Crystal	Symmetry	System	Theory	Result
HfTiCu(110) surface	P4/nmm	10.8 Å thick film	r2SCAN	density of states within about 0.2 eV of the Fermi level 0.992 states/eV per atom
Mg2Ir3Sb	-	(10-10) slab, slab thickness of about 8 Å, indexed in the ordered cell, Mg atoms nearest the surface replaced with Zn	optB88-vdW	work function 5.13 eV